According to HSE06 on r²SCAN geometries, a Zn atom (bonded to 5 O; 2.92 Å from the defect) at an O vacancy with one H 2.1 Å away (charge -1; as H on metal; the missing O was bonded to 2 In, 1 Ga and 1 Zn; the metals nearest to the vacant site are In at 1.3 Å, In at 2.1 Å, Ga at 2.3 Å, Zn at 2.7 Å and Ga at 3.4 Å) in a-InGaZnO4 model prepared by cooling at 3 K/ps (remark: such values missed their lab check; a learned potential made the glass; metals trap two of the electrons, and in HSE06 such forms are almost never as stable as charge +1) has a C_Q(⁶⁷Zn) of -27.3 MHz.

At the LAK on r²SCAN geometries level, a Zn atom (bonded to 4 O; 3.57 Å from the defect) at an O vacancy (charge +2; the missing O was bonded to 2 In and 2 Zn; nearest metals Zn at 2.1 Å, In at 2.3 Å, In at 2.3 Å, Zn at 2.4 Å and Zn at 3.5 Å) in amorphous multicomponent oxide with In, Ga and Zn cations in a mole ratio of 2:1:3 (remark: such values missed their lab check; a learned potential made the glass) shows a C_Q(⁶⁷Zn) of 11.0 MHz.

At the HSE06 on r²SCAN geometries level, a Zn atom (bonded to 4 O at 1.89 to 2.09 Å) in gallium zinc oxide (amorphous, 1 Ga per 2 Zn) (melt-quench model no. 5, without defects) (remark: such values missed their lab check; a learned potential made the glass) shows a C_Q(⁶⁷Zn) of 25.4 MHz.

According to DFT-r2SCAN, a Zn atom (bonded to 5 O; 3.84 Å from the defect) at an O vacancy holding one H (charge +1; as H on metal; the missing O was bonded to 1 In, 1 Ga and 1 Zn; nearest metals Ga at 1.9 Å, Zn at 2.2 Å, Zn at 2.7 Å, In at 3.0 Å and Ga at 3.7 Å) in amorphous In-Ga-Zn oxide (In:Ga:Zn = 2:1:2) (remark: such values missed their lab check; a learned potential made the glass; the sign means little, as η is near 1) has a C_Q(⁶⁷Zn) of -12.8 MHz and an EFG asymmetry parameter η of 1.

At the HSE06 on r²SCAN geometries level, a Zn atom (bonded to 3 O; 3.52 Å from the defect) at an O vacancy holding two H (charge +2; as one H on metal and a hydroxyl; the missing O was bonded to 4 Zn; nearest metals Zn at 1.9 Å, Zn at 1.9 Å, Zn at 2.3 Å, Zn at 2.9 Å and Zn at 3.1 Å) in gallium zinc oxide (amorphous, 1 Ga per 5 Zn) (remark: such values missed their lab check; a learned potential made the glass) shows a C_Q(⁶⁷Zn) of 52.7 MHz.

According to DFT-r2SCAN, a Zn atom (bonded to 4 O; 3.88 Å from the defect) at interstitial H (charge -1; as H on metal; nearest metals In at 1.9 Å, In at 2.0 Å, In at 2.2 Å, In at 3.0 Å and Zn at 3.3 Å) in indium zinc oxide (amorphous, 2 In per 1 Zn) (remark: such values missed their lab check; a learned potential made the glass; usually not the lowest form at this charge; includes a lasting rearrangement of the glass) has a C_Q(⁶⁷Zn) of 32.3 MHz and an EFG asymmetry parameter η of 0.72.

According to LAK on r²SCAN geometries, a Zn atom (bonded to 4 O; 3.77 Å from the defect) at interstitial H (charge -1; as a hydroxyl; nearest metals Zn at 2.3 Å, Zn at 2.5 Å, Zn at 2.7 Å, In at 2.7 Å and In at 2.7 Å) in amorphous In-Zn oxide (In:Zn = 1:3) (remark: such values missed their lab check; a learned potential made the glass; it may ionize in a larger cell; metals trap two of the electrons, and in HSE06 such forms are almost never as stable as charge +1) has a C_Q(⁶⁷Zn) of 16.1 MHz.

According to DFT-r2SCAN, a Zn atom (bonded to 4 O at 1.97 to 2.02 Å) in amorphous multicomponent oxide with In, Ga and Zn cations in a mole ratio of 5:1:6 (melt-quench model no. 6, without defects) (remark: such values missed their lab check; a learned potential made the glass) has a C_Q(⁶⁷Zn) of 29.4 MHz and an EFG asymmetry parameter η of 0.31.

According to HSE06 on r²SCAN geometries, a Zn atom (bonded to 4 O; 3.88 Å from the defect) at an O vacancy with one H 2.8 Å away (charge -1; as H on metal; the missing O was bonded to 1 In, 1 Ga and 2 Zn; the metals nearest to the vacant site are Ga at 1.5 Å, In at 1.8 Å, Zn at 2.7 Å, Zn at 2.9 Å and Zn at 3.0 Å) in amorphous multicomponent oxide with In, Ga and Zn cations in a mole ratio of 3:1:2 (remark: such values missed their lab check; a learned potential made the glass; it may ionize in a larger cell; metals trap two of the electrons, and in HSE06 such forms are almost never as stable as charge +1) has a C_Q(⁶⁷Zn) of 15.5 MHz.

According to HSE06 on r²SCAN geometries, a Zn atom (bonded to 4 O; to 5 O without the defect; 2.50 Å from the defect) at an O vacancy (charge 0; the missing O was bonded to 1 In, 1 Ga and 2 Zn; nearest metals In at 1.5 Å, Zn at 1.8 Å, Ga at 2.0 Å, Zn at 2.5 Å and Ga at 3.6 Å) in amorphous multicomponent oxide with In, Ga and Zn cations in a mole ratio of 1:3:2 (remark: such values missed their lab check; a learned potential made the glass) has a C_Q(⁶⁷Zn) of 20.5 MHz.

At the HSE06 on r²SCAN geometries level, a Zn atom (neighbours O at 1.92, 2.03 and 2.07 Å; H at 1.60 Å; nearest metal Zn at 2.56 Å; 1.6 Å from the defect) at interstitial H (charge -1; as H on metal; nearest metals Zn at 1.6 Å, Zn at 1.8 Å, Ga at 2.9 Å, Zn at 3.2 Å and Zn at 3.3 Å) in gallium zinc oxide (amorphous, 1 Ga per 1 Zn) (remark: such values missed their lab check; a learned potential made the glass; usually not the lowest form at this charge) shows a C_Q(⁶⁷Zn) of -24.8 MHz and an EFG asymmetry parameter η of 0.37.

According to HSE06 on r²SCAN geometries, a Zn atom (bonded to 4 O; 3.74 Å from the defect) at an O vacancy with one H 2.3 Å away (charge -1; as H on metal; the missing O was bonded to 1 In and 3 Zn; the metals nearest to the vacant site are In at 1.9 Å, Zn at 2.0 Å, Zn at 2.2 Å, Zn at 2.2 Å and In at 3.0 Å) in indium zinc oxide (amorphous, 1 In per 1 Zn) (remark: such values missed their lab check; a learned potential made the glass; it may ionize in a larger cell; metals trap two of the electrons, and in HSE06 such forms are almost never as stable as charge +1) has a C_Q(⁶⁷Zn) of -23.3 MHz.

At the HSE06 on r²SCAN geometries level, a Zn atom (bonded to 3 O; to 4 O without the defect; 3.51 Å from the defect) at an O vacancy holding one H (charge -1; as H on metal; the missing O was bonded to 1 In and 3 Zn; nearest metals Zn at 1.9 Å, Zn at 2.0 Å, Zn at 2.1 Å, In at 2.6 Å and Zn at 3.1 Å) in indium zinc oxide (amorphous, 1 In per 5 Zn) (remark: such values missed their lab check; a learned potential made the glass; metals trap two of the electrons, and in HSE06 such forms are almost never as stable as charge +1) shows a C_Q(⁶⁷Zn) of 13.6 MHz.

At the DFT-r2SCAN level, a Zn atom (bonded to 4 O; 3.86 Å from the defect) at interstitial H (charge -1; as a hydroxyl; nearest metals Ga at 2.4 Å, Ga at 2.4 Å, In at 2.8 Å, Ga at 2.9 Å and Ga at 3.0 Å) in amorphous multicomponent oxide with In, Ga and Zn cations in a mole ratio of 1:2:1 (remark: such values missed their lab check; a learned potential made the glass; it may ionize in a larger cell; metals trap two of the electrons, and in HSE06 such forms are almost never as stable as charge +1; includes a lasting rearrangement of the glass) shows a C_Q(⁶⁷Zn) of -19.3 MHz and an EFG asymmetry parameter η of 0.67.

At the DFT-r2SCAN level, a Zn atom (bonded to 4 O; 3.72 Å from the defect) at an O vacancy holding one H (charge +1; as H on metal; the missing O was bonded to 3 In; nearest metals In at 1.9 Å, In at 2.0 Å, In at 2.1 Å, In at 3.6 Å and In at 3.7 Å) in indium zinc oxide (amorphous, 5 In per 1 Zn) (remark: such values missed their lab check; a learned potential made the glass) shows a C_Q(⁶⁷Zn) of 18.4 MHz and an EFG asymmetry parameter η of 0.88.

At the LAK on r²SCAN geometries level, a Zn atom (bonded to 4 O; 2.67 Å from the defect) at interstitial H (charge +1; as a hydroxyl; nearest metals Zn at 2.5 Å, Zn at 2.6 Å, Zn at 2.6 Å, Zn at 2.7 Å and Zn at 2.9 Å) in indium zinc oxide (amorphous, 1 In per 2 Zn) (remark: such values missed their lab check; a learned potential made the glass) shows a C_Q(⁶⁷Zn) of 19.6 MHz.